Calculated properties

Within WC, Al1 V3 [P4/mmm] is found to have a wavenumber of the lowest-lying optical phonon at the Brillouin zone centre (negative if imaginary) of 182.2 1/cm.

ordered BaRhSi1.5Ge1.5 [C2] (-2.25% uniaxial strain along [001], other dimensions held) was studied in PBEsol, where its wavenumber of the lowest-lying optical phonon at the Brillouin zone centre (negative if imaginary) equals 86.99 1/cm.

Within PBEsol, Bi2 Cd1 Si1 [I-42d] (-2% uniaxial strain along [100]) is found to have a strain energy per atom of 1.253 meV per atom and a uniaxial stress (+ tensile, − compressive) of -0.558 GPa.

Within PBEsol, Cu2 Ge1 Hg1 S2 Te2 [Fmm2] (remark: without LO-TO splitting) is found to have a maximum zone-center phonon frequency (no LO-TO splitting) of 306 1/cm.

ordered Ga1.5Al0.5NAs [Cm] was studied in PET-OMAD-S (machine-learned potential) (remark: without LO-TO splitting), where its maximum zone-center phonon frequency (no LO-TO splitting) equals 533 1/cm.

K1 La1 O6 Sn2 [Imm2] was studied in PBEsol, where its directionally averaged hole effective mass (harmonic mean) equals 1.637 mₑ.

Cs1 F6 Rh1 [R-3] was studied in HSE06, where its largest on-site spin moment equals 1.200 μB.

Within PBEsol, TiV2Si6 [C222] (on the lattice of TiNb2Si6) is found to have an electronic DOS in a window of about ±0.2 eV centered on the Fermi energy of 0.375 states/eV per atom.

Within HSE06, Cs2KRbPt2C4 [Cm] is found to have a shortest center-to-vertex distance in the Rb coordination polyhedron of 3.277 Å and a d_max from Rb to its first coordination shell of 3.969 Å.

C1 Ga1 Ta1 Zr1 [P-3m1] was studied in MACE-MPA-0 (machine-learned potential), where its volume equals 15.7 Å³/atom.

Within r2SCAN, Hf2 Pt9 Ti1 [P-3m1] (-2.25% biaxial strain in the (0001) plane) is found to have a wavenumber of the lowest-lying optical phonon at the Brillouin zone centre (negative if imaginary) of 70.14 1/cm.

Ru3 Si1 [Fm-3m] was studied in r2SCAN, where its volume equals 13.5 Å³/atom.